Computed values

Calculations on tetragonal Ba2AuIn4Ga3 intermetallic [P-4m2] with r²SCAN yield a colour CIELAB (L*) of 81, a colour CIELAB (a*) of 1, a colour CIELAB (b*) of 0.00 and a colour CIELAB (C*) of 1. Calculations on orthorhombic YPdAl intermetallic [Pbcm] with r²SCAN yield a colour CIELAB (L*) of 79, a colour CIELAB (a*) of -1, a colour CIELAB (b*) of 13 and a colour CIELAB (C*) of 13. Calculations on tetragonal Pr2Pt2In intermetallic [P4/mbm] with r²SCAN yield a colour CIELAB (L*) of 75, a colour CIELAB (a*) of 3, a colour CIELAB (b*) of 1 and a colour CIELAB (C*) of 3. With r²SCAN, we obtain for Pd [Fm-3m] a colour CIELAB (L*) of 87, a colour CIELAB (a*) of 2, a colour CIELAB (b*) of 1 and a colour CIELAB (C*) of 2. Calculations on SrY3Al8 [P3m1] with r²SCAN yield a colour CIELAB (L*) of 80, a colour CIELAB (a*) of 1, a colour CIELAB (b*) of 0.00 and a colour CIELAB (C*) of 1. Calculations on monoclinic Ag4Al3 intermetallic [Cm] with r²SCAN yield a colour CIELAB (L*) of 89, a colour CIELAB (a*) of 1, a colour CIELAB (b*) of 2 and a colour CIELAB (C*) of 2. With r²SCAN, we obtain for tetragonal strontium palladium tin germanide SrPdSnGe2 [I4mm] a colour CIELAB (L*) of 76, a colour CIELAB (a*) of 1, a colour CIELAB (b*) of 0.00 and a colour CIELAB (C*) of 1. Calculations on A15 Nb3Pt with r²SCAN yield a colour CIELAB (L*) of 85, a colour CIELAB (a*) of -3, a colour CIELAB (b*) of -1 and a colour CIELAB (C*) of 3. Calculations on tetragonal YZr2In intermetallic [P4/mmm] with r²SCAN yield a colour CIELAB (L*) of 82, a colour CIELAB (a*) of 1, a colour CIELAB (b*) of 8 and a colour CIELAB (C*) of 8. With r²SCAN, we obtain for tetragonal titanium niobium nitride TiNbN2 [P4/mmm] a colour CIELAB (L*) of 94, a colour CIELAB (a*) of -2, a colour CIELAB (b*) of 12 and a colour CIELAB (C*) of 12. Calculations on tetragonal MgAg5Ga2 intermetallic [I4/mmm] with r²SCAN yield a colour CIELAB (L*) of 92, a colour CIELAB (a*) of -2, a colour CIELAB (b*) of 16 and a colour CIELAB (C*) of 16. Calculations on RhIrZnGe [F-43m] with r²SCAN yield a colour CIELAB (L*) of 76, a colour CIELAB (a*) of -2, a colour CIELAB (b*) of 0.00 and a colour CIELAB (C*) of 2. With r²SCAN, we obtain for filled skutterudite LaFe4P12 a colour CIELAB (L*) of 75, a colour CIELAB (a*) of 1, a colour CIELAB (b*) of 0.00 and a colour CIELAB (C*) of 1. With r²SCAN, we obtain for rhombohedral Y3Pd2Al7 intermetallic [R-3m] a colour CIELAB (L*) of 76, a colour CIELAB (a*) of -1, a colour CIELAB (b*) of -2 and a colour CIELAB (C*) of 2. Calculations on Ba2Au6AlGe [Immm] with r²SCAN yield a colour CIELAB (L*) of 75, a colour CIELAB (a*) of 2, a colour CIELAB (b*) of 9 and a colour CIELAB (C*) of 9. Calculations on LaNi2Al10 [Cmcm] with r²SCAN yield a colour CIELAB (L*) of 85, a colour CIELAB (a*) of 0.00, a colour CIELAB (b*) of 2 and a colour CIELAB (C*) of 2. With r²SCAN, we obtain for Pd2InSb [P-6m2] a colour CIELAB (L*) of 80, a colour CIELAB (a*) of -2, a colour CIELAB (b*) of -1 and a colour CIELAB (C*) of 3. Calculations on hexagonal La3Pd2CuIn3 intermetallic [P-62m] with r²SCAN yield a colour CIELAB (L*) of 79, a colour CIELAB (a*) of -1, a colour CIELAB (b*) of 8 and a colour CIELAB (C*) of 8. Calculations on hexagonal hafnium ruthenium silicide Hf6RuSi2 [P-62m] with r²SCAN yield a colour CIELAB (L*) of 77, a colour CIELAB (a*) of 4, a colour CIELAB (b*) of 1 and a colour CIELAB (C*) of 4. With r²SCAN, we obtain for monoclinic palladium tin phosphide Pd8Sn2P [C2/m] a colour CIELAB (L*) of 79, a colour CIELAB (a*) of -1, a colour CIELAB (b*) of 4 and a colour CIELAB (C*) of 4. Calculations on monoclinic nickel germanide Ni3Ge4 [C2/m] with r²SCAN yield a colour CIELAB (L*) of 79, a colour CIELAB (a*) of 0.00, a colour CIELAB (b*) of 3 and a colour CIELAB (C*) of 3. With r²SCAN, we obtain for hexagonal zirconium osmium arsenide ZrOsAs [P-62m] a colour CIELAB (L*) of 77, a colour CIELAB (a*) of 0.00, a colour CIELAB (b*) of -1 and a colour CIELAB (C*) of 1. Calculations on orthorhombic La6PtZn5 intermetallic [Cmmm] with r²SCAN yield a colour CIELAB (L*) of 83, a colour CIELAB (a*) of -4, a colour CIELAB (b*) of 0.00 and a colour CIELAB (C*) of 4. With r²SCAN, we obtain for orthorhombic nickel zinc boride Ni3ZnB [Pmma] a colour CIELAB (L*) of 79, a colour CIELAB (a*) of 1, a colour CIELAB (b*) of 4 and a colour CIELAB (C*) of 4. Calculations on SrNiPdSi2 [I-4m2] with r²SCAN yield a colour CIELAB (L*) of 70, a colour CIELAB (a*) of 5, a colour CIELAB (b*) of 3 and a colour CIELAB (C*) of 6. Calculations on V4W3Ru [Pmmm] with r²SCAN yield a colour CIELAB (L*) of 82, a colour CIELAB (a*) of 1, a colour CIELAB (b*) of 4 and a colour CIELAB (C*) of 4. Calculations on cubic barium ruthenium antimonide BaRu4Sb12 [Im-3] with r²SCAN yield a colour CIELAB (L*) of 77, a colour CIELAB (a*) of -1, a colour CIELAB (b*) of -3 and a colour CIELAB (C*) of 3. With r²SCAN, we obtain for orthorhombic Ta5NbW6 intermetallic [Immm] a colour CIELAB (L*) of 76, a colour CIELAB (a*) of 4, a colour CIELAB (b*) of 0.00 and a colour CIELAB (C*) of 4. Calculations on orthorhombic Ge3AsTe4 [Imm2] with r2SCAN+rVV10 yield a colour CIELAB (L*) of 91, a colour CIELAB (a*) of 0.00, a colour CIELAB (b*) of 0.00 and a colour CIELAB (C*) of 0.00. With r²SCAN, we obtain for rhombohedral Mg2IrCu3 intermetallic [R-3m] a colour CIELAB (L*) of 83, a colour CIELAB (a*) of -1, a colour CIELAB (b*) of 0.00 and a colour CIELAB (C*) of 1. With r²SCAN, we obtain for orthorhombic Y4PSe3 [Cmmm] a colour CIELAB (L*) of 57, a colour CIELAB (a*) of 29, a colour CIELAB (b*) of 23 and a colour CIELAB (C*) of 37. Calculations on monoclinic Ta2W5Mo5 intermetallic [C2/m] with r²SCAN yield a colour CIELAB (L*) of 80, a colour CIELAB (a*) of 2, a colour CIELAB (b*) of 1 and a colour CIELAB (C*) of 2.